Simulation summary

At the r2SCAN meta-GGA level, ordered W0.25Mo0.75 (Fm-3m) shows a shear modulus of elasticity of 137 GPa and an elastic modulus (E) of 354 GPa.

At the DFT (PBEsol) level, Sm8Pd7InSb16 (I-4m2) shows a mean atomic volume of 23 Å^3/atom.

According to DD-r²SCANH with spin-orbit coupling, zircon-type lutetium arsenate has a bandgap difference (lowest direct − fundamental, DD-r2SCANH) of 0.00 eV.

According to r2SCAN meta-GGA, the (001) surface of Pd6B (C2/c) has a work function of 5.0 eV.

According to vdW-DF3-opt2, AsTeS2 (P1) has a formation energy per atom of 0.0 eV per atom.

According to r²SCAN+rVV10, La2Sb (I4/mmm) (remark: the magnetic order is undecided) has a largest atom-resolved magnetic moment of 0.20 μ_B, a saturation magnetisation μ_0M_s of 0.10 T, an absolute value of the spin polarization at EF of 12 % and a FM stabilisation energy against the most favourable competing order of 3 meV per magnetic atom.

At the r2SCAN meta-GGA level, Ga8RhTa7F48 (P1) shows a magnetization M of 0.0 Bohr magnetons per atom.

According to an optimally tuned hybrid (PBE-based, with a spin-orbit correction), zincblende zinc selenide has a calculated difference between the minimum direct gap and the fundamental gap with the optimally tuned hybrid functional of 0.00 eV.